DFT results

Crystal & Symmetry & Functional & Remark & Result \\
\hline
C$_8$H$_{12}$CdN$_6$O$_4$S$_2$ & P2$_1$/c, #14 & r2SCAN+rVV10 & - & bulk modulus B 23 GPa \\
CaCrNiP$_2$ & I$\bar{4}$m2, #119 & r2SCAN meta-GGA & - & electric field gradient V$_{zz}$ at P -2.54 ×10²¹ V/m²; P quadrupolar asymmetry parameter η$_Q$ 0.86 \\
C$_8$H$_{20}$I$_4$N$_2$Pb & P2$_1$/c, #14 & r2SCAN+rVV10 & - & average N Bader charge -1.12 e; average H Bader charge 0.15 e; average Pb Bader charge 1.00 e; average C Bader charge 0.09 e; average I Bader charge -0.61 e \\
Na$_3$Sm$_2$BiS$_6$ & C2/m, #12 & r2SCAN meta-GGA & 4f levels left out & energy above the ground-state hull 0.0 meV/atom; density ρ 4.49 g/cm3; ΔH$_f$ (incl. SOC) -1.674 eV per atom \\
VCoRuZn & F$\bar{4}$3m, #216 & r2SCAN meta-GGA & - & bulk modulus B 209 GPa \\
LiPdIn2 & Fm-3m & r2SCAN meta-GGA & - & ΔE$_f$ -0.52 eV per atom \\
Pu2AsO2 & P-3m1 & r2SCAN meta-GGA & - & free-carrier plasma frequency 0.67 eV; Fermi velocity v$_F$ (rms) 0.58 ×10⁵ m/s; ρ$_{0λ}$ product 73.6 ×10⁻¹⁶ Ω m²; minimum plasma frequency 0.62 eV; plasma frequency along the direction where it is highest 0.75 eV; resistivity scaling figure of merit ρλ for the best axis 63.7 ×10⁻¹⁶ Ω m² \\
Sr$_2$PtBiN & P4/mmm, #123 & r2SCAN+rVV10 & - & distance between the nearest platinum and nitrogen atoms 1.89 Å; distance between the nearest strontium and nitrogen atoms 2.86 Å; distance between the nearest strontium and bismuth atoms 3.43 Å \\
Ca$_2$LaZn$_4$Si$_4$ & Immm, #71 & r2SCAN meta-GGA & - & imaginary dielectric function ε$_2$ (interband only) at 3 eV 19; imaginary dielectric function ε$_2$ (interband only) at 5 eV 8.1 \\
FeInZrSe3 & Cmcm & HSE06 hybrid DFT & - & calculated band gap 0.00 eV \\
Th$_3$Ni$_2$B$_2$C$_3$ & I4/mmm, #139 & r2SCAN meta-GGA & - & Th 6d orbital occupancy per atom 2.4; Th 5f orbital occupancy per atom 0.5; occupied Th 5f band center relative to the Fermi level -2.23 eV; Ni 3d orbital occupancy per atom 8.8; occupied Ni 3d band center relative to the Fermi level -2.48 eV; B 2p orbital occupancy per atom 2.5 \\
KC$_3$O$_5$N$_4$H & P$\bar{1}$, #2 & r2SCAN meta-GGA & - & electric field gradient V$_{zz}$ at K -1.44 ×10²¹ V/m²; K quadrupolar asymmetry parameter η$_Q$ 0.30; absolute value of eQV_zz/h at the potassium nucleus 2.11 MHz; highest NQR transition frequency for K 1.07 MHz; electric field gradient V$_{zz}$ at H 2.79 ×10²¹ V/m²; H quadrupolar asymmetry parameter η$_Q$ 0.07 \\
C$_{10}$H$_{12}$S$_4$ & P$\bar{1}$, #2 & r2SCAN+rVV10 & - & energy above the ground-state hull 149 meV/atom; cohesive energy of the solid 4.52 eV per atom; density ρ 1.58 g/cm3 \\
MnRu$_5$Ga$_4$ & P4/mmm, #123 & r2SCAN meta-GGA & - & manganese 3d density of states at the Fermi energy per eV per manganese atom 0.29; ruthenium 4d density of states at the Fermi energy per eV per ruthenium atom 1.07; gallium 4s density of states at the Fermi energy per eV per gallium atom 0.007; gallium 4p density of states at the Fermi energy per eV per gallium atom 0.12 \\
Cs$_4$Zn$_2$PbGe & Amm2, #38 & r2SCAN meta-GGA & - & energy above the ground-state hull 0.0 meV/atom; cohesive energy of the solid 1.76 eV per atom; density ρ 4.67 g/cm3; ΔH$_f$ (incl. SOC) -0.218 eV per atom \\
Rh5Zn6Ga & Immm & r2SCAN meta-GGA & - & average Rh Bader charge -0.56 e; average Zn Bader charge 0.41 e; average Ga Bader charge 0.32 e \\
La$_2$SnTe & R$\bar{3}$m, #166 & r2SCAN+rVV10 & - & C11 85.6 GPa; C12 29.1 GPa; C13 39.0 GPa; C33 73.9 GPa; C44 43.9 GPa; C14 18.4 GPa \\
MgPt$_2$In & P4/mmm, #123 & r2SCAN meta-GGA & - & reflection dip wavelength λ$_{dip}$ 510 nm; reflectivity at the dip 50 % \\
CaWF$_5$ & P2$_1$/c, #14 & r2SCAN+U & - & ΔE$_f$ -3.22 eV per atom \\
C$_5$H$_5$BF$_3$NO & P$\bar{1}$, #2 & r2SCAN+rVV10 & - & m$_e$* at 8° from a 1.8 m_e; electron effective mass at 8° from the c axis 7.7 m_e; m$_e$* at 7° from the (010) plane normal 14 m_e \\
Ca$_2$HfSnN$_4$ & P2/m, #10 & r2SCAN + SOC & - & valence-band spin-splitting energy 0.00 meV; linear spin-splitting coefficient for holes 0.00 eV Å; spin splitting Δ$_{CB}$ 0.00 meV; k-linear conduction-band spin-splitting coefficient 0.00 eV Å \\
V$_2$PtN & R$\bar{3}$m, #166 & r2SCAN meta-GGA & - & imaginary dielectric function ε$_2$ (interband only) at 3 eV 17; imaginary dielectric function ε$_2$ (interband only) at 5 eV 9.1 \\
NaAg2ThCl8 & P2/m & r2SCAN+rVV10 & - & m$_e$* (DOS) 9.1 m_e; N$_c$ at room temperature 6.9e+20 per cm³; energy separation to the next conduction band of the same spin 3.40 eV; hole eff. mass 3.0 m_e; m*$_{DOS}$,h 5.3 m_e; effective density of states at the valence band edge at room temperature 3.1e+20 per cm³ \\
Ag$_2$GaCrF$_8$ & Cmmm, #65 & r2SCAN+U shifted to the HSE06 gap & - & RI (long-wavelength limit) 1.58; optical permittivity ε$_{opt}$ 2.51; optical constant n at 589 nm 1.60; long-wavelength Δn 0.077; optical birefringence at 589 nm 0.087; Abbe number V$_d$ 40 \\